Calculated properties

AmClO [P4/nmm, No. 129] by DFT-HSE06 => largest spin moment on one atom 5.972 μB